Calculated properties

- TaNbC$_2$ (space group P31m, no. 157), V$_{\mathrm{Ta}}^{0}$ center (3-fold site), periodic cell with 36 atoms: r²SCAN mean outward shift of the defect site's first shell of neighbours 0.458 Å, largest shift of a host atom 0.459 Å
- Mn$_2$Cr$_3$AlS$_8$ (space group R$\bar{3}$m, no. 166), Al$_{\mathrm{Mn}}^{0}$ center, periodic cell with 28 atoms: r²SCAN mean outward shift of the defect site's first shell of neighbours -0.081 Å, largest shift of a host atom 0.091 Å
- V15Co (space group Cmmm), neutral V vacancy (site 3 of 7), 32-atom cell: r²SCAN mean outward shift of the defect site's first shell of neighbours -0.113 Å, largest shift of a host atom 0.116 Å
- Hf6PtTe2 (space group P31m), neutral Hf-on-Te antisite, 27-atom cell: r²SCAN mean outward shift of the defect site's first shell of neighbours -0.009 Å, largest shift of a host atom 0.262 Å
- WRhPt14 (space group P4/mmm), neutral Rh-on-Pt antisite (site 5 of 5), 32-atom cell: r²SCAN mean outward shift of the defect site's first shell of neighbours -0.018 Å, largest shift of a host atom 0.045 Å
- Mg$_2$MnAu$_9$ (space group P4/mmm, no. 123), V$_{\mathrm{Au}}^{0}$ center (site 4 of 4), periodic cell with 24 atoms: GGA-PBEsol mean outward shift of the defect site's first shell of neighbours -0.043 Å, largest shift of a host atom 0.100 Å
- Sc$_6$InN$_7$ (space group R$\bar{3}$, no. 148), V$_{\mathrm{N}}^{0}$ center (next to 1 In and 5 Sc), periodic cell with 28 atoms: r²SCAN mean outward shift of the defect site's first shell of neighbours 0.059 Å, largest shift of a host atom 0.211 Å
- Pd14CuBi (space group Amm2), neutral Pd vacancy (site 3 of 7), 32-atom cell: r²SCAN mean outward shift of the defect site's first shell of neighbours -0.036 Å, largest shift of a host atom 0.117 Å